First-principles data

Crystal, Symmetry, Case, Theory, Remark, Result
bare Cu(111), -, "reaction Ru(tmm)(CO)3 → Ru(CO)3* + tmm* (Ru(tmm)(CO)3 = tricarbonyl(trimethylenemethane)ruthenium) at a full inhibitor layer of butylphosphonic acid (bound by BuPO3H2 → PC4H10O3* + ½ H2; 5.4 per nm²), 1.48 nm² cell, gas at 10 Pa", transition-state theory on r2SCAN+rVV10, "not checked against measurements; a surface atom is drawn up, over an unknown barrier; from a constrained structure, not a true saddle; its electronic state is in doubt; with estimated vibrations", "Arrhenius activation energy at 250 °C, relative to the adsorbed state 3.38 eV; log10 of the attempt frequency for reaction from the adsorbed state in s⁻¹ at 250 °C 13.3; log10 of the first-order rate constant for reaction of the adsorbed species, in s⁻¹, at 250 °C -19.3; log10 of the reaction probability at 250 °C -34.3"
aqueous cleavage of the Si-Si bond of Si(OSiH3)2(SiH3)-SiH3 (a cluster model of silicon under its native oxide) by HF, -, "3 further explicit waters, etchant at 1 mol/L, associative path", ωB97M-V/C-PCM//B3LYP-D4, this method missed its lab check, "Δ‡G at 25 °C (greatest increase from the reactants or any preceding local minimum) 94.5 kJ mol⁻¹; log10 k (Eyring, per bond, k in s⁻¹, 25 °C, 1 M etchant) -3.8"
reactant adduct in the vapor-phase ligand-exchange step RhCl(PF₃)₂ + Si₂H₆ → RhH(PF₃)₂ + SiH₃SiH₂Cl, -, singlet, ωB97X-D3(BJ), -, "ΔS(298 K, 1 bar) relative to separated reactants -165.3 J/(mol K); d(Rh–Si) of the shorter extra bond linking the two reactants 2.53 angstrom; Mayer bond order of the shorter additional Rh-Si bond between the two reactants 0.41; length of the longer additional bond between the reactants (Rh-Si) 3.07 angstrom; Rh–Si Mayer bond order (longer extra bond linking the reactants) 0.13; q_Hirshfeld (first reactant fragment) -0.02 e"
low quartz (SiO₂), -, "oxygen divacancy, charge +1, spin 1/2, about C1 symmetry, nucleus: O with 2 Si at 1.61 to 1.62 Å, 3.41 Å from the atom with the most spin", r2SCAN on HSE06 geometries, this charge is never the stable one; in a test radical the isotropic part was over 25% off the all-electron value, isotropic hyperfine interaction with the oxygen-17 nucleus -11.9 MHz; A_dip(¹⁷O) (A∥ = A_iso + 2A_dip) -1.47 MHz
pristine p(2×2)-reconstructed Si(100) with buckled dimers, -, "F atom (bonded to Si of the surface; one of 2 alike) of reacted octafluorocyclobutane (split into C4F6 (with no bond to the surface) and 2 × F (on Si)), coverage 0.85 per nm²", PBEsol ΔSCF on r2SCAN+rVV10 geometries, not checked against measurements; other products may be lower, F 1s binding energy shift relative to F bonded to C in gas-phase C₄F₈ -4.32 eV
bcc W, -, "helium in an interstitial position, in the lowest form on its migration path", DFT-PBEsol, this method missed its lab check, defect relaxation volume 5.2 Å3
BAs, F-43m, "shear displacement of 1/6[11-2] across the (111) slip plane, in the glide set, with 2×10²⁰ free holes per cm³", DFT-r2SCAN, not checked against measurements, "unstable SFE with out-of-plane relaxation only 2402 mJ/m²; fraction of the full slip at which the generalized stacking fault energy peaks, relaxed only along the normal 0.5; theoretical shear strength from the maximum slope of the γ-surface slip path, with relaxation only perpendicular to the slip plane 40.33 GPa; γ-surface energy at the full slip vector, atoms relaxed only perpendicular to the slip plane 56.4 mJ/m²"
bare NiO(100), -, "reaction Ni* + NbF5(g) → [1 Nb in Ni's place, with 3 F adsorbed]* + NiF2(g) at a top Ni atom (originally bonded to 5 O), 1.38 nm² cell", r2SCAN+rVV10, not checked against measurements, energy change of the conversion reaction 1.07 eV
adsorbed BH₃ on an unsupported MoS₂ monolayer, -, "coverage 0.72 per nm², intact", RPBE-D3//r2SCAN+rVV10, "not checked against measurements; counts from the monomer, though the vapour can be largely dimers", adsorbate binding energy E_b (more negative = stronger binding) -0.82 eV
bare RuAl(110), -, "surface Ru atom (bonded to 6 Al and 4 Ru, and to Cl and Al of the adsorbate; 0.1 Å above the adsorbate-free surface's top heavy atom) beside intact adsorbed AlMe2Cl, coverage 1.00 per nm²", r2SCAN ΔSCF on r2SCAN+rVV10 geometries, "its lab check passed, but had no case like this; at best metastable, as a reacted form is lower", Ru 3d5/2 core-level shift with respect to the substrate line 0.12 eV; ΔBE_initial(Ru 3d5/2) vs. substrate peak 0.19 eV; final-state component of the Ru 3d5/2 CLS (referenced to the substrate line) -0.07 eV
O-site N dopant in a-InGaZnO₄ (270 K/ps quench), -, "at an O site originally bonded to Zn at 2.00 Å, Zn at 2.00 Å, In at 2.09 Å, Ga at 2.26 Å", HSE06 (relaxed in HSE06), "a learned potential made the glass; not checked against measurements, and a related check on crystals missed; one site in one model", (0/-) charge transition level below the CBM 0.50 eV; (0/-) charge transition level above the VBM 1.86 eV
CO* on Rh(111) at a CO precoverage of 9.9 nm⁻², -, 1.01 nm² cell, r2SCAN+rVV10//rev-vdW-DF2, the same calculation in rev-vdW-DF2 missed its lab check on clean surfaces; the slab's lower magnetic state isn't used, "adsorption energy ΔE_ads (exothermic negative) -1.77 eV; change in adsorbate binding energy from the clean surface (positive = weakened, negative = strengthened) 0.53 eV"
clean Ru(0001), -, "reaction [C4H9O3P]H* + HfCp(NMe2)3 → [C4H9O3P]Hf(C5H5)(NMe2)2* + HNMe2 (HfCp(NMe2)3 = (cyclopentadienyl)tris(dimethylamido)hafnium) at a full inhibitor layer of butylphosphonic acid (bound by BuPO3H2 → PC4H10O3* + ½ H2; 5.7 per nm²), less one molecule per cell,, 1.57 nm² cell, gas at 10 Pa", transition-state theory on rev-vdW-DF2//r2SCAN+rVV10, not checked against measurements; a spectator ligand has slipped on or left its metal; an unconfirmed saddle; the reference layer relaxed to a lower form; the separated products may be too high; with estimated vibrations, "log10 of the net rate per site in s⁻¹ at 150 °C, ignoring competing reactions -28.5; log10 of the net rate per site in s⁻¹ at 250 °C, ignoring competing reactions -24.4; log10 of the net rate per site in s⁻¹ at 350 °C, ignoring competing reactions -21.6"
the gas-phase dissociative electron attachment e⁻ + Ni(O2CH) → Ni + O2CH⁻, -, -, r2SCAN-D4//ωB97X-D3(BJ), not checked against measurements; an electronic state is unsure, minimum energy thermochemically required for the reaction at 0 K 0.62 eV
In-Zn-O in the amorphous phase (In:Zn at. ratio 1:5), -, "O atom (bonded to 2 In and 2 Zn; 3.10 Å from the defect) at an O vacancy (charge +2; the missing O was bonded to 3 In; nearest metals In at 2.1 Å, In at 2.3 Å, In at 2.9 Å, Zn at 2.9 Å and Zn at 3.1 Å)", DFT-r2SCAN, "not checked against measurements; a learned potential made the glass; includes a lasting rearrangement of the glass; without the cell's charged background, about 0.2 eV higher per unit of positive charge; with the core hole its sign may differ", initial-state oxygen 1s core-electron binding energy minus its mean value in the film without defects -0.35 eV; initial-state chemical shift of the O 1s XPS binding energy from the same atom's defect-free value 0.06 eV
Al₆Re, Cmcm, aluminum vacancy, r2SCAN + transition-state theory with r2SCAN vibrations, this method missed its lab check on diffusion in compounds, "log₁₀ of the defect's own diffusivity parallel to c (cm²/s, not multiplied by defect concentration) at 300 °C -6.2"
monoclinic HfO2, P21/c, "Ru on Hf's site, charge 0, spin 1, about C1 symmetry, nucleus: Ru with 6 O at 1.92 to 2.19 Å, part of the defect and with the most spin", DFT-HSE06, -, local spin population from Voronoi analysis 1.588 electrons; atomic s spin population ρ_s (PAW sphere) 0.007 electrons; p-projected spin magnetization within the atom's PAW sphere 0.006 electrons; d-orbital spin population in the atom's PAW sphere 1.531 electrons; f-projected spin magnetization within the atom's PAW sphere 0.001 electrons
gaseous MgH(NH2), -, name: amidohydridomagnesium, binary-encounter-Bethe (BEB) theory on Hartree-Fock orbitals with an ωB97M-V threshold, not checked against measurements, electron-impact total ionization cross section (TICS) at 70 eV 6.23 Å²; electron-impact total ionization cross section (TICS) at 100 eV 5.82 Å²; electron-impact total ionization cross section (TICS) at 200 eV 4.38 Å²; electron-impact total ionization cross section (TICS) at 500 eV 2.48 Å²; electron-impact total ionization cross section (TICS) at 1000 eV 1.48 Å²
gas-phase reaction Te(OH)2 → Te(OH) + OH, -, -, a collision-limit estimate on ωB97M(2)//PBE0-D3(BJ), not checked against measurements, log10 of an upper bound on the high-pressure rate constant in s⁻¹ at 200 °C -14.2; log10 of an upper bound on the high-pressure rate constant in s⁻¹ at 300 °C -8.7; log10 of an upper bound on the high-pressure rate constant in s⁻¹ at 400 °C -4.8
reaction HfCl* + H* → Hf* + HCl* on Si-terminated HfSi(210) (axes b < c < a), -, -, r2SCAN+rVV10//rev-vdW-DF2, "the same calculation in rev-vdW-DF2 missed its lab check; freeing the products takes more than this barrier; no saddle, and the path may rise further; a reactant or product has no intact minimum", proposed-path barrier height with the reactants adsorbed far apart as the zero of energy 2.82 eV
"HCl/H(1 ML, fcc)/Co(0001)", -, "coverage 1.19 per nm², intact", vdW-DF2, not checked against measurements, adsorbate binding energy E_b (more negative = stronger binding) -0.15 eV
Ta(110) with Pb on 1/4 of the lattice sites of the first layer, -, -, DFT-PBEsol, the added element's arrangement is assumed, WF 4.28 eV
gas-phase dissociation Sn(NEtMe)4⁻ → Sn(NEtMe)3⁻ + NEtMe, -, -, ωB97M-V//ωB97X-D3(BJ), not checked against measurements, fragmentation energy at 0 K 0.45 eV
4H-SiC, P6₃mc, "titanium-for-silicon substitution next to interstitial carbon, 4H polytype, charge +2, Cs symmetry, local vibrational mode: the 2nd highest of 2, mainly a stretch of Si-C, in a phonon gap", PBEsol at r2SCAN's lattice, "its lab check passed, but had no case like this", harmonic vibrational wavenumber 649 cm^-1
delta-AuSn, P6₃/mmc, -, RPBE + Boltzmann transport, the same calculation in r2SCAN missed its lab check, "phonon-limited electrical resistivity along a at 373 K 15.1 μΩ cm; electrical resistivity due to phonon scattering at 373 K, current along c 21.7 μΩ cm; phonon-limited electrical resistivity at 373 K, averaged over directions 16.8 μΩ cm"
a-AlN, -, "reaction Al-N + H2O → Al-OH + H-N of one molecule with one Al-N bond, at one 1.86 Å bond picked for a low product, with the attacked Al bonded to 4 N, and the leaving N to 4 Al at angles of 94°, 101° and 139° to the bond, in the product", r2SCAN+rVV10, a learned potential made the glass; other bonds change too; the molecule falls apart with no barrier; the attacked bond doesn't fully break, Bader atomic charge Q of the attacked aluminum centre 2.43 e; QTAIM charge of the leaving N atom -2.00 e; q_Bader(O of the molecule) -1.59 e; Bader charge on the transferred H atom 0.36 e
the aqueous cleavage of the Si-N bond of Si(OH)3-NHSiH3 (a cluster model of silicon nitride) by HCl, -, "3 further explicit waters, etchant at 1 mol/L, its parts already together, associative path", LC-ωPBE-D3(BJ)/SMD//B3LYP-D4, this method missed its lab check, "ΔG_RC relative to isolated reactants (T = 25 °C) -4.9 kJ mol⁻¹; G_rel of the 1st TS (forming Si–Cl bond, 25 °C, zero at separated reactants) 32.0 kJ mol⁻¹; Gibbs free energy change for forming the intermediate adduct from the separated reactants at 25 °C 22.5 kJ mol⁻¹; ΔG of TS2 vs. separated reactants (Si–N cleavage, 25 °C) 45.0 kJ mol⁻¹; relative Gibbs energy of the post-reaction complex (25 °C, separated reactants as zero) 6.7 kJ mol⁻¹"
amorphous WO₃ with 4.1 OH/nm² (model of the native oxide on W), -, "reaction O-H* + Ru(tmm)(CO)3 → O-Ru(CO)3(tmm·H)* (Ru(tmm)(CO)3 = tricarbonyl(trimethylenemethane)ruthenium), 1.46 nm² cell", r2SCAN+rVV10, not checked against measurements; one patch of a glass that a learned potential made, ΔE_rxn (separated reactants → adsorbed products) -1.11 eV
a free-standing (0001) film of 2 cation layers cut from wurtzite (P63mc) ZnO, -, "2×2 cell, with 2 × (OH⁻ added on the positive face and H⁺ added on the negative face) per 36 Å² cell", r2SCAN+rVV10, not checked against measurements; sensitive to the arrangement of H; the k-mesh can miss a band edge, "E_ea relative to the bulk conduction-band edge (positively polarised face) 3.07 eV; EA (bulk band edge, negative polar face) 4.05 eV"
α-AlF₃(01-12) decorated with a single added AlF₃ unit, -, "reaction Al(hfac)2* + F* + Hhfac(g) → Al(hfac)3* + HF(g) at the added Al atom (originally bonded to 5 F), 1.92 nm² cell", r2SCAN+rVV10, not checked against measurements; a state may be metastable; crowded by its periodic images, ligand-uptake reaction energy -0.07 eV
amorphous 5:1:6 indium-gallium-zinc oxide, -, "O atom (neighbours In at 2.02 Å (which has 5 O), In at 2.19 Å (6 O), In at 2.20 Å (7 O); 2.93 Å from the defect) at an O vacancy (charge +2; the missing O was bonded to 1 In and 3 Zn; nearest metals Zn at 1.8 Å, Zn at 2.4 Å, Zn at 2.5 Å, Zn at 2.9 Å and In at 3.2 Å)", DFT-r2SCAN, such values missed their lab check; a learned potential made the glass, electric quadrupole coupling constant C_Q of the O-17 nucleus 5.67 MHz; electric field gradient asymmetry parameter 0.55
"vacancy-compensated Ca-doped Pca2₁ Hf₀.₅Zr₀.₅O₂, Ca on 6.25% of cation sites and vacancies on 3.12% of O sites", -, "(111) film at +2% biaxial strain, one quasi-random Hf15Zr15Ca2O62 cell", r2SCAN+rVV10, not checked against measurements, "one third of the trace of the static dielectric tensor at fixed strain 26.2; clamped out-of-plane dielectric constant of the film (static) 26.3; mean optical dielectric constant 4.75; long-axis (a) static dielectric constant, strain-clamped 21.9; low-frequency dielectric constant along [010], clamped cell 26.7; clamped static relative permittivity along the polar axis c 30.0"